Computed values

compound; case; functional; remark; result
wurtzite GaN with Sc on 33.3% of the cation sites; (0001) film at -3% biaxial strain, one quasi-random Ga32Sc16N48 cell; r2SCAN+rVV10; not checked against measurements; "lattice constant a 3.200 Å; lattice constant c 5.346 Å"
Zn/Nb co-substituted wurtzite GaN with cation-site fractions of 25% Zn and 12.5% Nb; zero pressure, one Ga30Zn12Nb6N48 SQS; r2SCAN+rVV10; not checked against measurements; "lattice constant a 3.233 Å; lattice constant c 5.217 Å"
wurtzite GaN with La on 16.7% of the cation sites; (0001) film at -3% biaxial strain, one quasi-random Ga40La8N48 cell; DFT (LDA); not checked against measurements; "lattice constant a 3.187 Å; lattice constant c 5.405 Å"
layer-ordered In-substituted AlN (layered hexagonal, no buckling allowed, 25 cation% In in total, all in alternate basal planes); Al36In12N48 supercell, zero stress; r2SCAN+rVV10; not checked against measurements; "lattice constant a 3.406 Å; lattice constant c 4.410 Å"
layered hexagonal (held flat) AlN with Nd on 25% of the cation sites; stress-free, one quasi-random Al36Nd12N48 cell; DFT (LDA); not checked against measurements; "lattice constant a 3.517 Å; lattice constant c 4.388 Å"
yttrium-doped wurtzite AlN (8.33% of cation sites); (0001) film, -1% biaxial strain, one Al44Y4N48 SQS; r2SCAN+rVV10; not checked against measurements; "lattice constant a 3.135 Å; lattice constant c 5.055 Å"
Pca2₁ Hf0.5Zr0.5O2 with 6.25% Sc on cation sites, compensated by vacancies on 1.56% of O sites; (001) film, -1% biaxial strain, one Hf15Zr15Sc2O63 SQS; DFT (LDA); not checked against measurements; "lattice constant a 5.135 Å; lattice constant b 4.946 Å; lattice constant c 5.060 Å"
perovskite CaTiO3 with 2 N for O and 1 O vacancy in 8 formula units; lowest arrangement found, stress-free, space group P1, pseudocubic axes a ≤ b ≤ c; DFT (LDA); not checked against measurements; "lattice constant a 3.772 Å; lattice constant b 3.775 Å; lattice constant c 3.786 Å; volume per formula unit 53.91 Å³; mean bond angle at the anions that join octahedra 153.5 degrees; largest deviation of a cell angle from 90° 0.9 degrees"